rhombohedral Bi$_6$PbTe$_{10}$ [R$\bar{3}$m] by r2SCAN+rVV10 → maximum phonon wavenumber 145 cm⁻¹, phonon band centre 81 cm⁻¹, T$_D$ derived from the average phonon frequency 156 K, largest frequency gap in the phonon band structure 0 cm⁻¹, ZPVE 15.1 meV atom⁻¹, specific isochoric heat capacity c$_v$ at T = 298 K 0.153 kJ/(kg K)